Simulation summary

| compound | symmetry | system | method | remark | result |
|---|---|---|---|---|---|
| LuScP2 | R-3m | - | OFR2 | - | formation energy per atom -1.7 eV atom⁻¹ |
| LiAgIn2Se4 | Fmm2 | - | DFT (PBEsol) | - | energy relative to the I-4 ordering 6.920 meV/atom |
| tetragonal Ba5Sb2OTe | P4/mmm | - | DFT (PBEsol) | - | directional harmonic mean hole mass ⟨1/m_h*⟩⁻¹ 0.200 m0; Voigt–Reuss–Hill shear modulus 19.78 GPa; VRH-averaged elastic modulus E 50.09 GPa; single-crystal elastic constant C11 70.84 GPa; single-crystal elastic constant C12 21.42 GPa |
| Au3Al | Immm | - | optB86b-vdW | - | formation energy per atom -0.2 eV atom⁻¹ |
| tetragonal manganese aluminum | P4/mmm | -0.75% uniaxial strain parallel to [001] | DFT (PBEsol) | - | volume per atom 13 Å^3/atom |
| orthorhombic Sn3S | Pmm2 | +3% (001) biaxial strain, out-of-plane dimension fixed | DFT (r2SCAN) | doubtful: the k-mesh, or the interpolation on it, may be too coarse | density of states N(E) averaged over approximately E_F ± 0.2 eV 0.347 states/eV per atom; average band velocity magnitude at E_F 8.493 10⁵ m/s |
| orthorhombic Mn2Fe3Pt2Ni | Pmm2 | under 6 GPa pressure | DFT (PBEsol) | not the ground state; doubtful: it relaxed to a cell whose proportions differ from the given one's by over 8% | volume per atom 12 Å^3/atom |
| cubic TaRuCoGa | F-43m | under biaxial strain of +1% in the (111) plane | DFT-LDA | - | net spin moment 0.2 μ_B/atom |
| monoclinic CuBi2O6 | C2 | - | DFT (r2SCAN) | - | mean Cu-site bond distance (CN = 4) 1.889 Å |
| Ni5Al6 | Immm | - | PET-OMat-S (machine-learned potential) | - | incompressibility 141 GPa |
| orthorhombic V2TiReS8 | Pmm2 | 57% unlike-species pairs, Pmm2 ordering | HSE06+D3(BJ) | - | net spin moment 0.1 μ_B/atom |
| rhombohedral CaAgTeBr | R-3m | - | r2SCAN+D3(BJ) | - | theoretical band gap 2.2 eV |
| Sc2Ti2BiSb | I4mm | - | DFT (r2SCAN) | - | ρ 6.622 g/cc; average nearest-neighbor distance 2.915 Å; unit-cell edge length a 4.079 Å; cell length c 15.57 Å; mean Sc-site bond distance (CN = 5) 2.957 Å |
| tetragonal Tl3SeO4F | I4/mcm | uniaxial strain ∥ [001]: +2.4%, transverse dimensions constant | HSE06@PBE | - | theoretical band gap 4.0 eV |
| rhombohedral Ba2AsBr | R-3m | - | DFT (r2SCAN) | - | average electron effective mass 0.46 m0 |
| rhombohedral Hf2VS6 | R-3 | under 3 GPa pressure | rev-vdW-DF2 | doubtful | density of states N(E) averaged over approximately E_F ± 0.2 eV 0.474 states/eV per atom |